Relaxed structures from a DFT study of HNMe2 adsorbed on AlN(0001), with OH on three in four of the top Al atoms and H2O on the rest

They can include metastable forms and reference structures, such as a clean host or a free molecule. Learned potentials proposed many of the starting structures, and made any amorphous part.

A slab (Al48C2H31N49O12), relaxed in r2SCAN+rVV10 with the first 57 atoms held:
142
Lattice="10.7517 0 0 -5.3759 9.3113 0 0 0 32" pbc="T T F"
H 1.787 0.009 5.001
H -0.886 1.552 5
H 1.787 3.095 5.001
H 7.163 3.113 5
H 4.49 4.656 5.001
H 1.786 6.216 5.001
H 7.163 6.199 5.001
H -0.886 7.76 5.001
H 1.787 9.302 5.001
N 7.169 0.002 6.023
N 4.48 1.552 6.023
N 9.854 1.552 6.022
N 1.793 3.105 6.023
N 7.169 3.102 6.023
N -0.896 4.656 6.023
N 4.478 4.656 6.023
N -3.583 6.209 6.023
N 1.793 6.206 6.023
N -0.898 7.76 6.023
N 4.48 7.759 6.023
N -3.583 9.31 6.023
Al 3.62 0.064 6.588
Al 0.896 1.552 6.617
Al 6.199 1.552 6.587
Al 3.621 3.04 6.587
Al -1.756 3.167 6.588
Al 0.823 4.655 6.587
Al 6.272 4.655 6.618
Al -1.755 6.144 6.587
Al 3.62 6.271 6.587
Al 0.896 7.76 6.617
Al 6.199 7.759 6.587
Al 3.621 9.248 6.588
N 3.584 0 8.482
N 8.96 0 8.482
N 0.896 1.552 8.482
N 6.272 1.552 8.482
N -1.792 3.104 8.482
N 3.584 3.104 8.482
N 0.896 4.656 8.482
N 6.272 4.656 8.482
N -1.792 6.207 8.482
N 3.584 6.207 8.482
N -4.48 7.759 8.482
N 0.896 7.759 8.482
Al 1.792 0 9.071
Al 7.168 0 9.071
Al -0.896 1.552 9.071
Al 4.48 1.552 9.071
Al 1.792 3.104 9.071
Al 7.168 3.104 9.071
Al -0.896 4.656 9.071
Al 4.48 4.656 9.071
Al -3.584 6.207 9.071
Al 1.792 6.207 9.071
Al -0.896 7.759 9.071
Al 4.48 7.759 9.071
N 1.782 0.008 10.947
N 9.848 1.556 10.944
N 7.172 6.197 10.946
N 4.484 7.755 10.946
N 4.484 1.554 10.955
N 1.797 3.105 10.957
N 7.159 3.11 10.95
N -0.883 4.65 10.953
N 4.481 4.654 10.955
N 1.788 6.212 10.961
N -0.896 7.762 10.956
N 1.79 9.306 10.957
Al 3.575 0.01 11.547
Al 6.276 7.749 11.549
Al 0.881 1.565 11.559
Al 6.276 1.557 11.571
Al 3.59 3.103 11.588
Al 8.95 3.11 11.568
Al 0.904 4.653 11.592
Al 6.268 4.657 11.586
Al -1.787 6.193 11.557
Al 3.587 6.207 11.571
Al 0.893 7.759 11.573
Al 3.592 9.306 11.555
N 3.55 0.005 13.427
N 0.857 1.563 13.429
N 8.936 3.117 13.437
N -1.771 6.19 13.43
N 3.587 6.215 13.446
N -4.459 7.747 13.422
N 3.593 9.294 13.429
N 6.287 1.544 13.46
N 3.603 3.088 13.478
N 0.925 4.652 13.49
N 6.267 4.67 13.465
N 0.873 7.77 13.475
Al 1.754 0.011 13.963
Al -0.931 7.757 13.977
Al 1.811 9.31 14.003
Al 4.49 1.523 14.079
Al 9.812 1.562 14.051
Al 1.801 3.072 14.089
Al 7.157 3.121 14.092
Al -0.885 4.634 14.082
Al 4.476 4.668 14.087
Al -3.565 6.206 14.063
Al 1.807 6.22 14.072
Al 4.504 7.753 14.056
O 1.516 0.065 15.797
O 4.527 1.115 15.793
O 9.541 1.474 15.786
O 1.78 2.711 15.812
O 6.914 3.21 15.826
O -0.95 4.491 15.818
O 4.358 4.804 15.832
O -3.368 6.404 15.815
O 1.87 6.482 15.822
O -1.186 7.815 15.803
O 4.704 7.901 15.806
O 2.015 9.098 15.838
H -2.066 7.332 16.017
H 2.038 8.102 16.047
H -4.727 8.894 16.026
H 8.238 0.217 16.128
H 1.507 1.031 16.071
H -1.173 8.779 16.087
H -0.977 2.296 16.239
H 2.605 6.013 16.245
H 4.939 7.065 16.229
H 5.218 1.544 16.311
H 2.494 3.078 16.344
H 5.073 4.362 16.308
H -0.218 4.836 16.337
H -3.104 5.583 16.254
H 7.623 2.877 16.382
H 0.285 6.584 17.508
H 0.57 4.221 18.301
H -1.704 5.277 18.32
H 1.979 5.294 18.483
N 0.161 6.329 18.481
H -1.805 7.046 18.492
C 0.941 5.144 18.785
C -1.244 6.161 18.797
H 0.931 4.968 19.864
H -1.363 6.051 19.878

A slab (Al48C2H31N49O12), relaxed in r2SCAN+rVV10 with the first 57 atoms held:
142
Lattice="10.7517 0 0 -5.3759 9.3113 0 0 0 32" pbc="T T F"
H 1.787 0.009 5.001
H -0.886 1.552 5
H 1.787 3.095 5.001
H 7.163 3.113 5
H 4.49 4.656 5.001
H 1.786 6.216 5.001
H 7.163 6.199 5.001
H -0.886 7.76 5.001
H 1.787 9.302 5.001
N 7.169 0.002 6.023
N 4.48 1.552 6.023
N 9.854 1.552 6.022
N 1.793 3.105 6.023
N 7.169 3.102 6.023
N -0.896 4.656 6.023
N 4.478 4.656 6.023
N -3.583 6.209 6.023
N 1.793 6.206 6.023
N -0.898 7.76 6.023
N 4.48 7.759 6.023
N -3.583 9.31 6.023
Al 3.62 0.064 6.588
Al 0.896 1.552 6.617
Al 6.199 1.552 6.587
Al 3.621 3.04 6.587
Al -1.756 3.167 6.588
Al 0.823 4.655 6.587
Al 6.272 4.655 6.618
Al -1.755 6.144 6.587
Al 3.62 6.271 6.587
Al 0.896 7.76 6.617
Al 6.199 7.759 6.587
Al 3.621 9.248 6.588
N 3.584 0 8.482
N 8.96 0 8.482
N 0.896 1.552 8.482
N 6.272 1.552 8.482
N -1.792 3.104 8.482
N 3.584 3.104 8.482
N 0.896 4.656 8.482
N 6.272 4.656 8.482
N -1.792 6.207 8.482
N 3.584 6.207 8.482
N -4.48 7.759 8.482
N 0.896 7.759 8.482
Al 1.792 0 9.071
Al 7.168 0 9.071
Al -0.896 1.552 9.071
Al 4.48 1.552 9.071
Al 1.792 3.104 9.071
Al 7.168 3.104 9.071
Al -0.896 4.656 9.071
Al 4.48 4.656 9.071
Al -3.584 6.207 9.071
Al 1.792 6.207 9.071
Al -0.896 7.759 9.071
Al 4.48 7.759 9.071
N 1.782 0.009 10.946
N 9.849 1.554 10.942
N 7.16 3.11 10.948
N -3.576 6.198 10.946
N 4.484 7.751 10.944
N 4.481 1.555 10.952
N 1.794 3.111 10.963
N -0.883 4.65 10.956
N 4.484 4.654 10.955
N 1.785 6.208 10.967
N -0.894 7.762 10.957
N 1.79 9.305 10.955
Al 3.575 0.01 11.543
Al 6.276 7.748 11.545
Al 3.593 9.304 11.549
Al 0.881 1.567 11.556
Al 6.274 1.557 11.562
Al 3.589 3.106 11.585
Al 8.951 3.108 11.567
Al 0.897 4.654 11.615
Al 6.273 4.659 11.586
Al -1.784 6.193 11.561
Al 3.586 6.204 11.571
Al 0.896 7.758 11.576
N 3.549 0.009 13.425
N 6.279 1.543 13.443
N 0.859 1.564 13.425
N 8.935 3.104 13.432
N -1.764 6.196 13.434
N 3.589 6.21 13.445
N -4.46 7.75 13.415
N 3.595 9.287 13.42
N 3.603 3.093 13.474
N 0.907 4.654 13.533
N 6.278 4.675 13.467
N 0.879 7.774 13.48
Al 1.753 0.011 13.958
Al 7.189 0.009 13.998
Al 9.815 1.554 14.039
Al -0.924 7.763 13.971
Al 4.489 1.528 14.065
Al 1.803 3.07 14.094
Al 7.153 3.107 14.086
Al -0.916 4.625 14.121
Al 4.484 4.668 14.084
Al -3.558 6.22 14.064
Al 1.813 6.227 14.093
Al 4.504 7.749 14.052
O 1.523 0.06 15.792
O 4.566 1.153 15.792
O 9.578 1.433 15.779
O 1.831 2.681 15.812
O 6.888 3.027 15.819
O -1.21 4.445 15.828
O 4.368 4.795 15.832
O -3.335 6.428 15.815
O 1.954 6.535 15.831
O -1.144 7.894 15.806
O 4.73 7.883 15.802
O 2.055 9.186 15.833
H -2.044 7.473 16.017
H -4.718 8.884 16.017
H -1.097 8.885 16.037
H 8.266 0.394 16.065
H 1.507 1.029 16.059
H -2.827 5.666 16.143
H 2.162 8.21 16.055
H 5.327 1.548 16.239
H -1.113 2.298 16.209
H 2.703 6.056 16.217
H 4.978 7.043 16.211
H 2.618 2.973 16.285
H 7.627 3.366 16.335
H 5.082 4.333 16.291
H -0.734 4.9 16.587
H 0.465 6.411 17.385
H 1.639 4.448 17.81
N -0.03 5.696 17.911
H -1.645 6.963 18.337
C 0.944 4.827 18.558
C -0.963 6.289 18.856
H 0.429 3.971 19.002
H -1.559 5.499 19.321
H 1.509 5.335 19.353
H -0.464 6.849 19.66

A slab (Al48C2H31N49O12), relaxed in r2SCAN+rVV10 with the first 57 atoms held:
142
Lattice="10.7517 0 0 -5.3759 9.3113 0 0 0 32" pbc="T T F"
H 1.787 0.009 5.001
H -0.886 1.552 5
H 1.787 3.095 5.001
H 7.163 3.113 5
H 4.49 4.656 5.001
H 1.786 6.216 5.001
H 7.163 6.199 5.001
H -0.886 7.76 5.001
H 1.787 9.302 5.001
N 7.169 0.002 6.023
N 4.48 1.552 6.023
N 9.854 1.552 6.022
N 1.793 3.105 6.023
N 7.169 3.102 6.023
N -0.896 4.656 6.023
N 4.478 4.656 6.023
N -3.583 6.209 6.023
N 1.793 6.206 6.023
N -0.898 7.76 6.023
N 4.48 7.759 6.023
N -3.583 9.31 6.023
Al 3.62 0.064 6.588
Al 0.896 1.552 6.617
Al 6.199 1.552 6.587
Al 3.621 3.04 6.587
Al -1.756 3.167 6.588
Al 0.823 4.655 6.587
Al 6.272 4.655 6.618
Al -1.755 6.144 6.587
Al 3.62 6.271 6.587
Al 0.896 7.76 6.617
Al 6.199 7.759 6.587
Al 3.621 9.248 6.588
N 3.584 0 8.482
N 8.96 0 8.482
N 0.896 1.552 8.482
N 6.272 1.552 8.482
N -1.792 3.104 8.482
N 3.584 3.104 8.482
N 0.896 4.656 8.482
N 6.272 4.656 8.482
N -1.792 6.207 8.482
N 3.584 6.207 8.482
N -4.48 7.759 8.482
N 0.896 7.759 8.482
Al 1.792 0 9.071
Al 7.168 0 9.071
Al -0.896 1.552 9.071
Al 4.48 1.552 9.071
Al 1.792 3.104 9.071
Al 7.168 3.104 9.071
Al -0.896 4.656 9.071
Al 4.48 4.656 9.071
Al -3.584 6.207 9.071
Al 1.792 6.207 9.071
Al -0.896 7.759 9.071
Al 4.48 7.759 9.071
N 1.785 0.004 10.944
N 9.846 1.55 10.948
N 1.799 3.102 10.948
N 7.169 6.199 10.946
N 4.489 1.555 10.953
N 7.161 3.106 10.955
N -0.887 4.651 10.95
N 4.481 4.66 10.955
N 1.793 6.209 10.957
N -0.894 7.759 10.951
N 4.476 7.763 10.958
N 1.791 9.308 10.963
Al 3.582 0.009 11.537
Al 0.883 1.563 11.545
Al 6.27 7.751 11.547
Al 8.958 0.001 11.591
Al 6.277 1.552 11.589
Al 3.592 3.104 11.576
Al 8.954 3.107 11.566
Al 0.905 4.65 11.576
Al 6.268 4.656 11.579
Al -1.788 6.196 11.553
Al 3.586 6.211 11.584
Al 0.898 7.755 11.573
N 3.563 0.006 13.414
N 0.873 1.558 13.407
N 8.951 3.114 13.437
N -1.778 6.194 13.431
N -4.467 7.754 13.422
N 8.955 0.003 13.492
N 6.282 1.55 13.485
N 3.604 3.094 13.459
N 0.919 4.636 13.461
N 6.269 4.669 13.456
N 3.588 6.221 13.471
N 0.874 7.746 13.455
Al 1.769 0.012 13.936
Al -3.573 6.211 14.046
Al -0.919 7.758 13.967
Al 4.482 1.533 14.076
Al 9.842 1.572 14.063
Al 1.808 3.071 14.061
Al 7.169 3.122 14.074
Al -0.88 4.641 14.058
Al 4.48 4.663 14.084
Al 1.794 6.198 14.073
Al 4.496 7.769 14.084
Al 1.779 9.293 14.099
O 1.607 0.119 15.782
O 4.474 1.196 15.817
O -0.855 1.701 15.826
O 1.869 2.718 15.794
O 7.153 3.242 15.832
O -0.89 4.538 15.816
O 4.405 4.721 15.835
O 1.739 6.277 15.83
O -3.435 6.423 15.809
O -1.207 7.855 15.797
O 4.761 7.92 15.831
O 1.646 9.06 15.849
H 1.613 1.113 16.005
H -2.081 7.394 16.014
H 1.605 8.095 16.034
H -1.213 8.834 16.039
H -4.644 8.996 16.017
H -0.601 2.61 16.069
H 5.346 1.283 16.219
H 2.678 3.021 16.224
H 8.048 3.375 16.169
H -0.154 5.004 16.236
H -3.195 5.598 16.248
H 5.2 7.123 16.164
H 5.143 4.288 16.278
H 2.509 5.878 16.257
H 7.833 0.21 17.07
H 9.211 1.049 17.14
N 8.504 0.62 17.806
H 7.323 2.344 17.891
H 4.168 8.137 17.979
C 7.816 1.663 18.582
C 3.72 8.874 18.639
H 7.072 1.197 19.228
H 8.536 2.205 19.196
H 2.939 8.412 19.242
H 4.476 9.303 19.297

A slab (Al48C2H31N49O12), relaxed in r2SCAN+rVV10 with the first 57 atoms held:
142
Lattice="10.7517 0 0 -5.3759 9.3113 0 0 0 32" pbc="T T F"
H 1.787 0.009 5.001
H -0.886 1.552 5
H 1.787 3.095 5.001
H 7.163 3.113 5
H 4.49 4.656 5.001
H 1.786 6.216 5.001
H 7.163 6.199 5.001
H -0.886 7.76 5.001
H 1.787 9.302 5.001
N 7.169 0.002 6.023
N 4.48 1.552 6.023
N 9.854 1.552 6.022
N 1.793 3.105 6.023
N 7.169 3.102 6.023
N -0.896 4.656 6.023
N 4.478 4.656 6.023
N -3.583 6.209 6.023
N 1.793 6.206 6.023
N -0.898 7.76 6.023
N 4.48 7.759 6.023
N -3.583 9.31 6.023
Al 3.62 0.064 6.588
Al 0.896 1.552 6.617
Al 6.199 1.552 6.587
Al 3.621 3.04 6.587
Al -1.756 3.167 6.588
Al 0.823 4.655 6.587
Al 6.272 4.655 6.618
Al -1.755 6.144 6.587
Al 3.62 6.271 6.587
Al 0.896 7.76 6.617
Al 6.199 7.759 6.587
Al 3.621 9.248 6.588
N 3.584 0 8.482
N 8.96 0 8.482
N 0.896 1.552 8.482
N 6.272 1.552 8.482
N -1.792 3.104 8.482
N 3.584 3.104 8.482
N 0.896 4.656 8.482
N 6.272 4.656 8.482
N -1.792 6.207 8.482
N 3.584 6.207 8.482
N -4.48 7.759 8.482
N 0.896 7.759 8.482
Al 1.792 0 9.071
Al 7.168 0 9.071
Al -0.896 1.552 9.071
Al 4.48 1.552 9.071
Al 1.792 3.104 9.071
Al 7.168 3.104 9.071
Al -0.896 4.656 9.071
Al 4.48 4.656 9.071
Al -3.584 6.207 9.071
Al 1.792 6.207 9.071
Al -0.896 7.759 9.071
Al 4.48 7.759 9.071
N 1.787 0.009 10.95
N 9.848 1.556 10.946
N 7.162 3.106 10.949
N 4.479 4.655 10.947
N 4.488 7.757 10.947
N 4.486 1.551 10.954
N 1.791 3.105 10.953
N -0.888 4.659 10.959
N -3.578 6.197 10.953
N 1.791 6.212 10.956
N -0.901 7.757 10.96
N 1.79 9.303 10.956
Al 3.581 0.006 11.561
Al 0.882 1.562 11.558
Al 6.277 1.552 11.568
Al -1.798 3.114 11.566
Al 3.586 3.102 11.568
Al 0.903 4.658 11.584
Al 6.265 4.653 11.575
Al -1.789 6.198 11.591
Al 3.589 6.209 11.566
Al -4.47 7.752 11.551
Al 0.888 7.755 11.573
Al 3.591 9.306 11.554
N 3.562 0.015 13.445
N 0.858 1.562 13.432
N 3.589 3.091 13.444
N 8.941 3.123 13.438
N 6.251 4.649 13.445
N 3.599 6.221 13.442
N -4.45 7.757 13.424
N 3.592 9.296 13.433
N 6.291 1.538 13.459
N 0.925 4.662 13.477
N -1.784 6.191 13.489
N 0.876 7.76 13.458
Al 1.771 0.013 13.975
Al 9.81 1.562 14.042
Al 1.804 9.294 13.996
Al 4.487 1.547 14.066
Al 1.8 3.083 14.056
Al 7.156 3.119 14.063
Al -0.877 4.638 14.102
Al 4.464 4.658 14.067
Al 1.812 6.227 14.061
Al 7.159 6.196 14.073
Al -0.923 7.763 14.064
Al 4.514 7.761 14.054
O 1.502 0.121 15.813
O 4.547 1.375 15.817
O 9.547 1.505 15.789
O 1.76 2.837 15.813
O 6.985 3.219 15.827
O 4.24 4.708 15.813
O 7.017 6.172 15.82
O 1.965 6.497 15.817
O -0.977 7.948 15.812
O 4.753 7.917 15.81
O 2.021 9.038 15.831
O -0.743 4.462 15.851
H 2.048 8.001 15.985
H -0.928 8.905 16.034
H -4.77 8.973 15.999
H 8.25 0.127 16.118
H 1.48 1.087 16.059
H 0.167 4.267 16.113
H 7.048 5.248 16.11
H 5.265 7.147 16.118
H 5.312 1.829 16.194
H -0.984 2.36 16.189
H 2.584 3.128 16.226
H 2.764 6.058 16.156
H 7.685 2.745 16.288
H 4.941 4.297 16.328
H -1.407 7.213 16.984
H -1.851 4.908 17.695
H 0.444 6.023 17.825
N -1.429 6.911 18.06
H -3.253 5.89 18.172
H 0.494 7.741 18.2
C -2.204 5.69 18.366
C -0.002 6.803 18.437
H -1.847 7.707 18.535
H -2.047 5.418 19.41
H 0.09 6.571 19.498

A slab (Al48C2H31N49O12), relaxed in r2SCAN+rVV10 with the first 57 atoms held:
142
Lattice="10.7517 0 0 -5.3759 9.3113 0 0 0 32" pbc="T T F"
H 1.787 0.009 5.001
H -0.886 1.552 5
H 1.787 3.095 5.001
H 7.163 3.113 5
H 4.49 4.656 5.001
H 1.786 6.216 5.001
H 7.163 6.199 5.001
H -0.886 7.76 5.001
H 1.787 9.302 5.001
N 7.169 0.002 6.023
N 4.48 1.552 6.023
N 9.854 1.552 6.022
N 1.793 3.105 6.023
N 7.169 3.102 6.023
N -0.896 4.656 6.023
N 4.478 4.656 6.023
N -3.583 6.209 6.023
N 1.793 6.206 6.023
N -0.898 7.76 6.023
N 4.48 7.759 6.023
N -3.583 9.31 6.023
Al 3.62 0.064 6.588
Al 0.896 1.552 6.617
Al 6.199 1.552 6.587
Al 3.621 3.04 6.587
Al -1.756 3.167 6.588
Al 0.823 4.655 6.587
Al 6.272 4.655 6.618
Al -1.755 6.144 6.587
Al 3.62 6.271 6.587
Al 0.896 7.76 6.617
Al 6.199 7.759 6.587
Al 3.621 9.248 6.588
N 3.584 0 8.482
N 8.96 0 8.482
N 0.896 1.552 8.482
N 6.272 1.552 8.482
N -1.792 3.104 8.482
N 3.584 3.104 8.482
N 0.896 4.656 8.482
N 6.272 4.656 8.482
N -1.792 6.207 8.482
N 3.584 6.207 8.482
N -4.48 7.759 8.482
N 0.896 7.759 8.482
Al 1.792 0 9.071
Al 7.168 0 9.071
Al -0.896 1.552 9.071
Al 4.48 1.552 9.071
Al 1.792 3.104 9.071
Al 7.168 3.104 9.071
Al -0.896 4.656 9.071
Al 4.48 4.656 9.071
Al -3.584 6.207 9.071
Al 1.792 6.207 9.071
Al -0.896 7.759 9.071
Al 4.48 7.759 9.071
N 9.848 1.556 10.946
N 7.162 3.105 10.948
N 4.479 4.655 10.947
N 4.489 7.756 10.947
N 1.787 0.008 10.951
N 4.485 1.552 10.953
N 1.79 3.105 10.953
N -0.889 4.66 10.961
N -3.575 6.196 10.955
N 1.791 6.211 10.955
N -0.901 7.759 10.959
N 1.791 9.303 10.954
Al 3.581 0.007 11.563
Al 0.883 1.561 11.559
Al 6.276 1.551 11.566
Al 3.585 3.103 11.567
Al 8.953 3.113 11.564
Al 0.902 4.658 11.584
Al 6.265 4.652 11.573
Al -1.787 6.202 11.597
Al 3.589 6.209 11.564
Al -4.469 7.75 11.554
Al 0.888 7.755 11.572
Al 3.592 9.304 11.552
N 3.56 0.021 13.447
N 0.858 1.562 13.433
N 3.585 3.096 13.443
N 8.94 3.121 13.438
N 6.251 4.646 13.443
N 3.597 6.22 13.438
N -4.447 7.75 13.428
N 3.594 9.293 13.43
N 6.289 1.535 13.457
N 0.92 4.662 13.478
N -1.776 6.2 13.5
N 0.879 7.76 13.453
Al 1.77 0.011 13.977
Al 9.81 1.558 14.039
Al 1.804 9.292 13.993
Al 4.485 1.554 14.067
Al 1.798 3.084 14.057
Al 7.153 3.114 14.061
Al -0.881 4.636 14.093
Al 4.463 4.66 14.064
Al 1.811 6.228 14.059
Al 7.164 6.189 14.079
Al -0.914 7.781 14.081
Al 4.513 7.756 14.05
O 1.482 0.088 15.808
O 4.529 1.434 15.818
O 9.537 1.477 15.784
O 1.721 2.858 15.815
O 6.975 3.209 15.823
O 4.242 4.745 15.808
O 7.059 6.11 15.825
O 1.957 6.49 15.813
O 4.749 7.901 15.81
O -0.922 8.002 15.822
O 2.02 9.061 15.828
O -0.754 4.429 15.852
H 2.037 8.041 16.004
H -4.783 8.91 15.99
H 8.251 0.155 16.111
H 1.442 1.038 16.084
H 0.153 4.184 16.102
H 7.002 5.178 16.091
H 5.197 7.101 16.135
H -0.908 8.954 16.057
H 5.311 1.859 16.192
H -0.997 2.314 16.215
H 2.541 3.13 16.248
H 2.752 6.042 16.151
H 7.668 2.74 16.299
H 4.878 4.255 16.338
H -1.246 7.106 16.974
H -1.41 5.484 17.122
H 0.751 6.138 17.693
N -1.325 6.327 17.727
H -3.368 6.635 17.981
C -0.037 6.246 18.437
C -2.485 6.537 18.607
H 0.119 7.169 18.996
H -0.041 5.4 19.124
H -2.328 7.449 19.182
H -2.589 5.695 19.292
